1. S at the asymmetric 70° grain boundary (10 -6 -4 1)/(8 -6 -2 -9) in hcp Ru, lowest arrangement found, 1.99 solute atoms per nm²: DFT-PBEsol (remark: not checked against measurements; the solute changed the boundary's structure) mean E$_{seg}$ per solute from the lowest-energy site in bulk Ru, negative if bound -3.21 eV